## clean tungsten (110) surface, ordered monolayer of the carboxylic acid C12H24O2 (R-COOH → RCOO* + ½ H2, R = undecyl), grafting density 4.72 molecules/nm², 1 per simulation cell
rev-vdW-DF2 results
remark: not checked against measurements; a carboxylate has bent over, and binds through its carbon too
average reaction energy per adsorbate (uncoated surface and gas as reference, negative = favourable): -3.07 eV
grafting energy per unit area from the vapour onto the ungrafted surface (negative = favourable): -14.5 eV/nm²

## clean RuAl(110), ordered monolayer of the thiol C11H22S (R-SH → RS* + ½ H2, R = undec-10-enyl), grafting density 3.19 molecules/nm², 2 per simulation cell
rev-vdW-DF2 results
remark: not checked against measurements; r2SCAN+rVV10's magnetism here may be an artefact
average reaction energy per adsorbate (uncoated surface and gas as reference, negative = favourable): -2.88 eV
grafting energy per unit area from the vapour onto the ungrafted surface (negative = favourable): -9.2 eV/nm²
work function of the bare surface: 4.97 eV

## uncovered (110) surface of TiO2 with the rutile structure, ordered monolayer of the carboxylic acid C7HF5O2 (R-COOH → RCOO* + H*, R = pentafluorophenyl, H* on a surface anion), grafting density 2.61 molecules/nm², 1 per simulation cell
rev-vdW-DF2 results
remark: not checked against measurements; sensitive to the slab's thickness
average reaction energy per adsorbate (uncoated surface and gas as reference, negative = favourable): -2.06 eV
grafting energy per unit area from the vapour onto the ungrafted surface (negative = favourable): -5.4 eV/nm²

## bare Pd(111), ordered monolayer of the thiol C10H5F17S (R-SH → RS* + ½ H2, R = 1H,1H,2H,2H-perfluorodecyl), 3.05 molecules per nm², 1 per cell
r2SCAN+rVV10 on rev-vdW-DF2 geometries results
remark: not checked against measurements; r2SCAN+rVV10's magnetism here may be an artefact
average reaction energy per adsorbate (uncoated surface and gas as reference, negative = favourable): -2.67 eV
work function of the bare surface: 5.34 eV

## clean GaN(10-10), ordered monolayer of the carboxylic acid C12H24O3 (R-COOH → RCOO* + H*, R = 11-hydroxyundecyl, H* on a surface anion), grafting density 3.04 molecules/nm², 1 per simulation cell
r2SCAN+rVV10 on rev-vdW-DF2 geometries results
remark: not checked against measurements
average reaction energy per adsorbate (uncoated surface and gas as reference, negative = favourable): -4.59 eV

## bare tetragonal SrTiO3(001), SrO-ended, ordered monolayer of the sulfonic acid C18H38O3S (R-SO3H → RSO3* + H*, R = octadecyl, H* on a surface anion), grafting density 4.95 molecules/nm², 3 per simulation cell
BEEF-vdW on rev-vdW-DF2 geometries results
remark: not checked against measurements
average reaction energy per adsorbate (uncoated surface and gas as reference, negative = favourable): -3.35 eV

## bare Ag(111), ordered monolayer of the thiol C11H24OS (R-SH → RS* + ½ H2, R = 11-hydroxyundecyl), 5.56 molecules per nm², 2 per cell
optB88-vdW on rev-vdW-DF2 geometries results
remark: not checked against measurements; without the metal adatoms that real thiolates bind
average reaction energy per adsorbate (uncoated surface and gas as reference, negative = favourable): -2.04 eV

## clean AlN(10-10), ordered monolayer of the alcohol C18H38O (R-OH → RO* + H*, R = octadecyl, H* on a surface anion), grafting density 4.32 molecules/nm², 2 per simulation cell
r2SCAN+rVV10 on rev-vdW-DF2 geometries results
remark: not checked against measurements
average reaction energy per adsorbate (uncoated surface and gas as reference, negative = favourable): -4.78 eV

## uncovered (110) surface of SnO2 with the rutile structure, ordered monolayer of C6H6O (R-OH → RO* + H*, R = phenyl, H* on a surface anion), grafting density 4.66 molecules/nm², 2 per simulation cell
rev-vdW-DF2 results
remark: not checked against measurements; sensitive to the slab's thickness
average reaction energy per adsorbate (uncoated surface and gas as reference, negative = favourable): -1.71 eV
grafting energy per unit area from the vapour onto the ungrafted surface (negative = favourable): -8.0 eV/nm²

## clean rhodium (111) surface, ordered monolayer of the phosphonic acid C11H26NO3P (R-PO(OH)2 → RPO3H* + ½ H2, R = 11-aminoundecyl), grafting density 3.22 molecules/nm², 1 per simulation cell
BEEF-vdW on rev-vdW-DF2 geometries results
remark: not checked against measurements
average reaction energy per adsorbate (uncoated surface and gas as reference, negative = favourable): -1.84 eV
work function of the bare surface: 5.37 eV

## clean aluminum (111) surface, ordered monolayer of the amine C10H6F17N (R-NH2 → RNH2*, R = 1H,1H,2H,2H-perfluorodecyl), grafting density 2.9 molecules/nm², 1 per simulation cell
rev-vdW-DF2 results
remark: not checked against measurements; a thicker slab binds a little more weakly
average reaction energy per adsorbate (uncoated surface and gas as reference, negative = favourable): -1.34 eV
grafting energy per unit area from the vapour onto the ungrafted surface (negative = favourable): -3.9 eV/nm²

## bare β-Ga2O3(010), ordered monolayer of the phosphonic acid C6H7O3P (R-PO(OH)2 → RPO3H* + H*, R = phenyl, H* on a surface anion), 1.46 molecules per nm², 1 per cell
optB88-vdW on rev-vdW-DF2 geometries results
remark: not checked against measurements; the uncoated surface has a lower, rebuilt form; protons moved, so the layer isn't quite the equation's product
average reaction energy per adsorbate (uncoated surface and gas as reference, negative = favourable): -4.72 eV

## clean nickel (111) surface, ordered monolayer of the carboxylic acid C11H5F17O2 (R-COOH → RCOO* + ½ H2, R = 1H,1H,2H,2H-perfluorodecyl), grafting density 2.75 molecules/nm², 1 per simulation cell
BEEF-vdW on rev-vdW-DF2 geometries results
remark: not checked against measurements
average reaction energy per adsorbate (uncoated surface and gas as reference, negative = favourable): -1.37 eV
work function of the bare surface: 5.28 eV

## clean NiAl(110), ordered monolayer of the carboxylic acid C8H8O2 (R-COOH → RCOO* + ½ H2, R = benzyl), grafting density 4.33 molecules/nm², 2 per simulation cell
optB88-vdW on rev-vdW-DF2 geometries results
remark: not checked against measurements
average reaction energy per adsorbate (uncoated surface and gas as reference, negative = favourable): -2.20 eV

## bare (-111)-oriented monoclinic ZrO2 surface, ordered monolayer of the amine C10H6F17N (R-NH2 → RNH2*, R = 1H,1H,2H,2H-perfluorodecyl), grafting density 2.25 molecules/nm², 1 per simulation cell
optB88-vdW on rev-vdW-DF2 geometries results
remark: not checked against measurements
average reaction energy per adsorbate (uncoated surface and gas as reference, negative = favourable): -2.53 eV

## bare WC(0001), ending in W, ordered monolayer of the thiol C6H6S (R-SH → RS* + ½ H2, R = phenyl), 3.42 molecules per nm², 1 per cell
rev-vdW-DF2 results
remark: not checked against measurements; a ring has leant over, and binds through its carbons
average reaction energy per adsorbate (uncoated surface and gas as reference, negative = favourable): -2.98 eV
grafting energy per unit area from the vapour onto the ungrafted surface (negative = favourable): -10.2 eV/nm²